{"formula": "Ca2IrInN", "sg": "P4/mmm", "case": "N-site O, 1 of 6 replaced", "xc": "PBEsol", "DOS near EF (about ±0.4 eV) [states/eV per atom]": 0.431}